We ran revPBE on cubic Li3Bi (Fm-3m) and found that its calculated band gap E<sub>g</sub> is 0.38 eV. When Li3Bi (Fm-3m) is measured, the band gap is 0.7 eV (thermal gap). We ran PBE+U on La<sub>2</sub>FeSiO<sub>6</sub> (P-1) and found that its E<sub>form</sub> is -3.23 eV atom⁻¹. We ran Stillinger-Weber (force field) on Zn<sub>4</sub>S<sub>3</sub>Te (P3m1) and found that its atomic volume is 22.2 Å³/atom. When WZrS<sub>4</sub> (P-6m2) (cell parameters taken from WMoS<sub>4</sub>) is calculated with PBEsol (remark: doubtful), the density of states within about 0.2 eV of the Fermi energy is 0.209 states/eV per atom.